Computed values

compound & space group & case & theory & remark & result \\
\hline
CsCl-type neptunium monoarsenide & Pm-3m, #221 & - & HSE06 hybrid DFT & - & net magnetic moment μ 2.0 μ_B/atom \\
CuAg3V4O12 & Immm & -3% biaxial strain in the (001) plane & CHGNet 0.3.0 (machine-learned potential) & - & cell volume per atom 10 Å³/atom \\
PdCu$_{4}$In & F-43m, #216 & - & HSE06 hybrid DFT & doubtful: it includes the strain energy of another functional's geometry & enthalpy of formation -0.2 eV atom⁻¹ \\
PdNi$_{2}$Si$_{2}$ & I4/mmm, #139 & at 2 GPa & r2SCAN meta-GGA & - & average DOS within approximately ±0.2 eV of the Fermi level 0.579 states/eV per atom \\